DFT results

With DFT-HSE06, we obtain for RhPTe in P21/c, no. 14 a theoretical minimum direct band gap of 1.02 eV, a theoretical energy gap including spin-orbit interaction of 0.49 eV and a theoretical minimum direct band gap with spin-orbit coupling of 0.87 eV.
Calculations on C16H12CdCl2N4O2 in C2/c, no. 15 with DFT-HSE06 yield a theoretical minimum direct band gap of 4.08 eV and a theoretical energy gap including spin-orbit interaction of 4.06 eV.
With DFT-r2SCAN, we obtain for GaSb3(PO4)6 in R3 a theoretical minimum direct band gap of 3.78 eV and a theoretical energy gap including spin-orbit interaction of 3.75 eV.
With DFT-HSE06, we obtain for the cadmium tin bromide Cd2SnBr6 in C2/m, no. 12 a theoretical minimum direct band gap of 3.55 eV, a theoretical energy gap including spin-orbit interaction of 3.02 eV and a theoretical minimum direct band gap with spin-orbit coupling of 3.46 eV.
With DFT-HSE06, we obtain for Sc2CrSbO8 in Cmmm a theoretical minimum direct band gap of 1.71 eV and a theoretical energy gap including spin-orbit interaction of 1.57 eV.
With DFT-HSE06, we obtain for Ca11Si9As16 in P1, no. 1 a theoretical minimum direct band gap of 1.45 eV and a theoretical energy gap including spin-orbit interaction of 1.15 eV.
With DFT-HSE06, we obtain for C12H14N2O5 in P-1, no. 2 a theoretical minimum direct band gap of 3.63 eV and a theoretical energy gap including spin-orbit interaction of 3.56 eV.
Calculations on the bismuth manganese gallium oxide BiMnGaO5 in Pbam, no. 55 with DFT-HSE06 yield a theoretical minimum direct band gap of 2.44 eV and a theoretical energy gap including spin-orbit interaction of 2.17 eV.
Calculations on MgHfTeO6 in P-31c with DFT-HSE06 yield a theoretical minimum direct band gap of 4.74 eV, a theoretical energy gap including spin-orbit interaction of 4.74 eV and a theoretical minimum direct band gap with spin-orbit coupling of 4.74 eV.
With DFT-HSE06, we obtain for the cesium silver scandium chloride CsAgScCl5 in C2/c, no. 15 a theoretical minimum direct band gap of 4.15 eV and a theoretical energy gap including spin-orbit interaction of 4.13 eV.
Calculations on chalcopyrite MgGeP2 with DFT-HSE06 yield a theoretical minimum direct band gap of 2.10 eV and a theoretical energy gap including spin-orbit interaction of 2.10 eV. Experiment gives MgGeP2 (sphalerite, F-43m) a band gap of 2.0 eV.
Calculations on the sodium phosphide NaP7 in I41/acd, no. 142 with DFT-HSE06 yield a theoretical minimum direct band gap of 2.48 eV and a theoretical energy gap including spin-orbit interaction of 2.48 eV.
With DFT-HSE06, we obtain for K2AsH in Cmcm, no. 63 a theoretical minimum direct band gap of 1.90 eV and a theoretical energy gap including spin-orbit interaction of 1.90 eV.
Calculations on C4H8Cl2CuN2O4 in C2/c, no. 15 with DFT-HSE06 yield a theoretical minimum direct band gap of 3.29 eV.
Calculations on the calcium lanthanum silver sulfide Ca2LaAgS4 in P2/m, no. 10 with DFT-HSE06 yield a theoretical minimum direct band gap of 2.47 eV and a theoretical energy gap including spin-orbit interaction of 2.13 eV.
Calculations on C10H9NO3 in P-1, no. 2 with DFT-HSE06 yield a theoretical minimum direct band gap of 4.84 eV and a theoretical energy gap including spin-orbit interaction of 4.80 eV.
With DFT-HSE06, we obtain for SrSiTeO6 in P-31c, no. 163 a theoretical minimum direct band gap of 5.56 eV, a theoretical energy gap including spin-orbit interaction of 5.45 eV and a theoretical minimum direct band gap with spin-orbit coupling of 5.56 eV.
With DFT-HSE06, we obtain for the lead protactinium molybdenum oxide Pb2PaMoO6 in C2/m, no. 12 a theoretical minimum direct band gap of 1.09 eV.
Calculations on NaLiTl2F8 in P2/m with DFT-HSE06 yield a theoretical minimum direct band gap of 4.26 eV, a theoretical energy gap including spin-orbit interaction of 4.06 eV and a theoretical minimum direct band gap with spin-orbit coupling of 4.20 eV.
With DFT-HSE06, we obtain for the vanadium molybdenum selenide V2MoSe6 in C2/m, no. 12 a theoretical minimum direct band gap of 0.23 eV.
Calculations on C15H12F2N4O in P-1, no. 2 with DFT-HSE06 yield a theoretical minimum direct band gap of 3.53 eV and a theoretical energy gap including spin-orbit interaction of 3.49 eV.
With DFT-HSE06, we obtain for the cesium strontium iridium hydride CsSrIrH6 in P312, no. 149 a theoretical minimum direct band gap of 3.74 eV, a theoretical energy gap including spin-orbit interaction of 3.36 eV and a theoretical minimum direct band gap with spin-orbit coupling of 3.38 eV.
With DFT-HSE06, we obtain for Zn2YCeAs2O2 in P4mm, no. 99 a theoretical minimum direct band gap of 1.58 eV.
With r2SCAN+rVV10, we obtain for C15H12N2O4 in P-1, no. 2 a theoretical minimum direct band gap of 1.95 eV.